DFT results

formula	symmetry	case	theory	result
Hf2GeSi3N8	Cm	-	PBEsol	volume 10.5 Å³/atom
Ga3Al2NP4	R3m	(11-20) surface, 5.6 Å film	PBEsol	calculated band gap 0.52 eV
InAs	Cmc2_1, No. 36	substitutional tellurium on the arsenic site (TeAs), doped with 12.5% tellurium and biaxially strained by +1.2% in the (11-20) plane	LDA	lattice constant a 4.297 Å; lattice constant b 7.464 Å; lattice constant c 7.085 Å; mean distance from the doped site to its 4 nearest neighbours 2.853 Å; change in volume per atom 2.462 %
SrHfSb2	R-3m, No. 166	substitutional selenium on the antimony site (SeSb), on 1 of 14 sublattice sites	LDA	density of states within about 0.4 eV of the Fermi level 0.284 states/eV per atom